CCSD(T)//PBE0-D3(BJ) run on gas-phase reaction AuMe(NH3) → AuMe + NH3 finished: BDE at 298 K = 118.5 kJ mol⁻¹
ωB97M-V//PBE0-D3(BJ) run on gas-phase reaction TeH(SiMe3) → TeH + SiMe3 (remark: spin-orbit coupling is treated only roughly) finished: BDE at 298 K = 284.6 kJ mol⁻¹, reaction Gibbs energy, Δ_rG, at T = 298 K and p = 1 bar = 242 kJ mol⁻¹, reaction Gibbs energy, Δ_rG, at T = 500 K and p = 1 bar = 213 kJ mol⁻¹, reaction Gibbs energy, Δ_rG, at T = 700 K and p = 1 bar = 185 kJ mol⁻¹
ωB97M(2)//PBE0-D3(BJ) run on gas-phase reaction BH2Et → BHEt + H (remark: not checked against measurements) finished: BDE at 298 K = 435.9 kJ mol⁻¹
PBE0-D3(BJ) run on gas-phase reaction InMe2(NCO) → InMe2 + NCO (remark: not checked against measurements) finished: BDE at 298 K = 398.8 kJ mol⁻¹, entropy of reaction, ΔS_rxn (T = 298 K, P = 1 bar) = 159 J/(mol K)
r²SCAN-D4//PBE0-D3(BJ) run on gas-phase reaction AlMe2(NSi2H6) → AlMe2 + NSi2H6, NSi2H6: disilylamido (remark: not checked against measurements) finished: BDE at 298 K = 454.3 kJ mol⁻¹
r²SCAN-D4//PBE0-D3(BJ) run on the gas-phase reaction AuCl(NH3) → AuCl + NH3 (remark: this method missed its lab check) finished: BDE at 298 K = 199.4 kJ mol⁻¹
ωB97M-V//PBE0-D3(BJ) run on gas-phase reaction MoO2Cl2(PMe3) → MoO2Cl2 + PMe3 (remark: this method missed its lab check) finished: BDE at 298 K = 96.0 kJ mol⁻¹, reaction Gibbs energy, Δ_rG, at T = 298 K and p = 1 bar = 47 kJ mol⁻¹, reaction Gibbs energy, Δ_rG, at T = 500 K and p = 1 bar = 12 kJ mol⁻¹, reaction Gibbs energy, Δ_rG, at T = 700 K and p = 1 bar = -23 kJ mol⁻¹
PBE0-D3(BJ) run on the gas-phase reaction Sn(OtBu)2 → Sn(OtBu) + OtBu (remark: not checked against measurements) finished: BDE at 298 K = 330.1 kJ mol⁻¹, entropy of reaction, ΔS_rxn (T = 298 K, P = 1 bar) = 187 J/(mol K)
CCSD(T)//PBE0-D3(BJ) run on gas-phase reaction ZrF3 → ZrF2 + F (remark: not checked against measurements; a ground state's spin is unsure) finished: BDE at 298 K = 673.7 kJ mol⁻¹
r²SCAN-D4//PBE0-D3(BJ) run on gas-phase reaction ZrF(NMe2)3 → ZrF(NMe2)2 + NMe2 (remark: not checked against measurements) finished: BDE at 298 K = 341.6 kJ mol⁻¹
PBE0-D3(BJ) run on gas-phase reaction Zr(NHMe)(NMe2)3 → Zr(NMe2)3 + NHMe (remark: not checked against measurements) finished: BDE at 298 K = 370.3 kJ mol⁻¹, entropy of reaction, ΔS_rxn (T = 298 K, P = 1 bar) = 162 J/(mol K)
ωB97M-V//PBE0-D3(BJ) run on the gas-phase reaction BMe2(O2CH) → BMe2 + O2CH (remark: not checked against measurements) finished: BDE at 298 K = 563.1 kJ mol⁻¹, reaction Gibbs energy, Δ_rG, at T = 298 K and p = 1 bar = 501 kJ mol⁻¹, reaction Gibbs energy, Δ_rG, at T = 500 K and p = 1 bar = 459 kJ mol⁻¹, reaction Gibbs energy, Δ_rG, at T = 700 K and p = 1 bar = 418 kJ mol⁻¹
CCSD(T)//PBE0-D3(BJ) run on gas-phase reaction InCl2(NH2) → InCl(NH2) + Cl (remark: not checked against measurements) finished: BDE at 298 K = 370.9 kJ mol⁻¹
ωB97M(2)//PBE0-D3(BJ) run on gas-phase reaction Ti(NMe2)4(NMe3) → Ti(NMe2)4 + NMe3 (remark: not checked against measurements; a ligand is only loosely held) finished: BDE at 298 K = 16.5 kJ mol⁻¹
CCSD(T)//PBE0-D3(BJ) run on the gas-phase reaction Si(NMe2)3(acac) → Si(NMe2)2(acac) + NMe2, acac: acetylacetonato (remark: not checked against measurements) finished: BDE at 298 K = 204.5 kJ mol⁻¹
CCSD(T)//PBE0-D3(BJ) run on gas-phase reaction NiMe2(tmeda) → NiMe2 + tmeda, tmeda: tetramethylethylenediamine (remark: not checked against measurements; a ground state's spin is unsure; a large T1 diagnostic) finished: BDE at 298 K = 252.6 kJ mol⁻¹
PBE0-D3(BJ) run on gas-phase reaction Mg(OEt)2 → Mg(OEt) + OEt (remark: not checked against measurements) finished: BDE at 298 K = 361.2 kJ mol⁻¹, entropy of reaction, ΔS_rxn (T = 298 K, P = 1 bar) = 168 J/(mol K)
r²SCAN-D4//PBE0-D3(BJ) run on gas-phase reaction Ir(iPr-amd)(cod) → Ir(cod) + iPr-amd, cod: 1,5-cyclooctadiene, iPr-amd: N,N'-diisopropylacetamidinato (remark: not checked against measurements) finished: BDE at 298 K = 448.5 kJ mol⁻¹
ωB97M-V//PBE0-D3(BJ) run on gas-phase reaction InCl2(OMe) → InCl(OMe) + Cl (remark: not checked against measurements) finished: BDE at 298 K = 365.6 kJ mol⁻¹, reaction Gibbs energy, Δ_rG, at T = 298 K and p = 1 bar = 327 kJ mol⁻¹, reaction Gibbs energy, Δ_rG, at T = 500 K and p = 1 bar = 300 kJ mol⁻¹, reaction Gibbs energy, Δ_rG, at T = 700 K and p = 1 bar = 272 kJ mol⁻¹
CCSD(T)//PBE0-D3(BJ) run on gas-phase reaction TiCl3(OCH2CF3) → TiCl3 + OCH2CF3 (remark: not checked against measurements) finished: BDE at 298 K = 403.1 kJ mol⁻¹
ωB97M(2)//PBE0-D3(BJ) run on the gas-phase reaction SeMeF → SeMe + F finished: BDE at 298 K = 338.2 kJ mol⁻¹
CCSD(T)//PBE0-D3(BJ) run on the gas-phase reaction BCl3(NHMe2) → BCl3 + HNMe2 finished: BDE at 298 K = 138.7 kJ mol⁻¹
CCSD(T)//PBE0-D3(BJ) run on gas-phase reaction Ge(NMe2)4 → Ge(NMe2)3 + NMe2 (remark: not checked against measurements) finished: BDE at 298 K = 316.0 kJ mol⁻¹
PBE0-D3(BJ) run on gas-phase reaction AsMe2(hmds) → AsMe2 + hmds, hmds: bis(trimethylsilyl)amido (remark: not checked against measurements) finished: BDE at 298 K = 283.6 kJ mol⁻¹, entropy of reaction, ΔS_rxn (T = 298 K, P = 1 bar) = 218 J/(mol K)